{"compound": "dissociation of adsorbed H2 into 2 adsorbed H atoms on Ru(0001) at an EtCp coverage of 1.3 nm⁻²", "system": "supercell area of 1.59 nm²", "method": "rev-vdW-DF2", "remark": "this method missed its lab check on clean surfaces' barriers; the clean surface's cell may differ in width", "ΔETS relative to the clean surface (gas-phase reference for both) [eV]": 0.05}
{"compound": "N2H4* → NH2NH* + H* on Mo(110) already carrying 1.7 × 10¹⁴ (CH3)3CN/cm²", "system": "supercell area of 1.75 nm²", "method": "RPBE//rev-vdW-DF2", "remark": "the clean surface's cell may differ in width", "ΔETS relative to the clean surface (gas-phase reference for both) [eV]": 0.09}
{"compound": "CCHCHCHCO(ads) → CCHCHCHC(ads) + O(ads) on Rh(111) at an O precoverage of 7.9 nm⁻²", "system": "supercell area of 1.01 nm²", "method": "r2SCAN+rVV10//rev-vdW-DF2", "remark": "the same calculation in rev-vdW-DF2 missed its lab check on clean surfaces' barriers; the barrier may be too high, as the path starts above the reactants' lowest state; the layer rearranges into a higher form than its reference, and a lower one may exist; the search may have missed a lower arrangement of the layer; the slab's lower magnetic state isn't used", "ΔETS relative to the clean surface (gas-phase reference for both) [eV]": 2.70}
{"compound": "dissociation of adsorbed HI into adsorbed H and I on the Si-terminated (112) surface of tetragonal MoSi2 at an initial oxygen coverage of 14.5 atoms/nm²", "system": "supercell area of 1.24 nm²", "method": "rev-vdW-DF2", "remark": "this method missed its lab check on clean surfaces' barriers; the layer has a lower arrangement that the search missed; the surface itself rearranges; may include a further rebuilding of the surface; the clean surface's value is doubtful", "ΔETS relative to the clean surface (gas-phase reference for both) [eV]": -0.23}
{"compound": "reaction TiCpCl* → TiCl* + (Cp)* on Si-terminated C54-TiSi2(111) precovered with 8.8 Si per nm²", "system": "supercell area of 1.36 nm²", "method": "RPBE//rev-vdW-DF2", "remark": "the saddle is mainly another motion than the bond's breaking; the clean surface's value is doubtful", "ΔETS relative to the clean surface (gas-phase reference for both) [eV]": -0.06}
{"compound": "Al(CH3)2Cl* dissociation to Al(CH3)Cl* and CH3* on the Al-terminated θ-CuAl2(001) surface at a precoverage of 6.8 CH3 nm⁻²", "system": "supercell area of 1.46 nm²", "method": "rev-vdW-DF2", "remark": "this method missed its lab check on clean surfaces' barriers; the surface itself rearranges; the layer rearranges into a higher form than its reference, and a lower one may exist; it binds differently on the clean surface", "ΔETS relative to the clean surface (gas-phase reference for both) [eV]": 1.66}
{"compound": "reaction Ir(acac)3* → Ir(CH3C(O)CC(CH3)O)(acac)2* + H* on Ir(111) precovered with 3.7 NH per nm²", "system": "1.61 nm² cell, acac: acetylacetonate", "method": "r2SCAN+rVV10//rev-vdW-DF2", "remark": "the same calculation in rev-vdW-DF2 missed its lab check on clean surfaces' barriers; the layer rearranges into a higher form than its reference, and a lower one may exist; the search may have missed a lower arrangement of the layer; it binds differently on the clean surface", "ΔETS relative to the clean surface (gas-phase reference for both) [eV]": 1.12}
{"compound": "reaction Ni(CH2CHCH)* → Ni* + CH2CHCH* on Al/Ni-terminated NiAl(110) precovered with 6.4 Al(CH3) per nm²", "system": "supercell area of 0.94 nm²", "method": "rev-vdW-DF2", "remark": "this method missed its lab check on clean surfaces' barriers; the barrier may be far too high, as the path may not begin at the reactant's lowest pose; the saddle has no imaginary mode on a rigid slab; the barrier may be too low, as DFT didn't follow the whole path", "ΔETS relative to the clean surface (gas-phase reference for both) [eV]": 0.67}